* RuCl4* → RuCl3* + Cl* step on Al-terminated RuAl(100) at a CH3CH(CH2)CH3 precoverage of 2.8 nm⁻², simulation cell of 1.07 nm² in the surface plane: harmonic transition-state theory on rev-vdW-DF2 (remark: this method missed its lab check on clean surfaces' barriers; the layer rearranges into a higher form than its reference, and a lower one may exist; may be too fast, as any rise to the separated fragments isn't counted) log₁₀ of the forward rate constant kf (s⁻¹) at 200 °C 7.3, log₁₀ of the forward rate constant kf (s⁻¹) at 300 °C 8.3, log₁₀ of the forward rate constant kf (s⁻¹) at 400 °C 9.0
* the reaction Rh(acac)(cod)* → Rh(cyclo[CH2CH2CHCHCH2CHCHCH])(acac)* + H* on Rh(111) precovered with 5.7 CO per nm², 1.57 nm² cell, acac: acetylacetonate, cod: 1,5-cyclooctadiene: harmonic transition-state theory on r²SCAN+rVV10//rev-vdW-DF2 (remark: the same calculation in rev-vdW-DF2 missed its lab check on clean surfaces' barriers; the slab's lower magnetic state isn't used; may be too fast, as any rise to the separated fragments isn't counted) log₁₀ of the forward rate constant kf (s⁻¹) at 200 °C 6.8, log₁₀ of the forward rate constant kf (s⁻¹) at 300 °C 7.8, log₁₀ of the forward rate constant kf (s⁻¹) at 400 °C 8.6
* reaction Ru(CH2CHCHCH2)(PhEt)* → Ru(CH2CHCHCH2)* + PhEt* on Ru(0001), PhEt: ethylbenzene: harmonic transition-state theory on optB88-vdW//rev-vdW-DF2 (remark: the same calculation in rev-vdW-DF2 missed its lab check on barriers; a bond is so stretched that an adsorbate may be little more than its pieces) log₁₀ of the forward rate constant kf (s⁻¹) at 200 °C 9.6, log₁₀ of the forward rate constant kf (s⁻¹) at 300 °C 10.1, log₁₀ of the forward rate constant kf (s⁻¹) at 400 °C 10.4
* H2O2* decomposition to OOH* + H* over Ir(111) in the presence of coadsorbed ethylcyclopentadienyl (EtCp) at 1.9 nm⁻², simulation cell of 1.61 nm² in the surface plane: harmonic transition-state theory on r²SCAN+rVV10//rev-vdW-DF2 (remark: the same calculation in rev-vdW-DF2 missed its lab check on clean surfaces' barriers) log₁₀ of the forward rate constant kf (s⁻¹) at 200 °C 9.8, log₁₀ of the forward rate constant kf (s⁻¹) at 300 °C 10.3, log₁₀ of the forward rate constant kf (s⁻¹) at 400 °C 10.6
* reaction Mo(CH2CHCH2)Cp(CO)2* + H* → Mo(CH2CHCH2)(CO)2* + CpH* on Mo(110) precovered with 11.4 H per nm², simulation cell of 1.75 nm² in the surface plane: harmonic transition-state theory on RPBE//rev-vdW-DF2 (remark: an adsorbed state may be short-lived; the barrier may be too high, as the path starts above the reactants' lowest state; only an estimate, as no saddle converged; may be too fast, as any rise to the separated fragments isn't counted) log10 of the forward rate constant in s⁻¹ at 200 °C, per site at unit coverages -12.2, log10 of the forward rate constant in s⁻¹ at 300 °C, per site at unit coverages -7.5, log10 of the forward rate constant in s⁻¹ at 400 °C, per site at unit coverages -4.2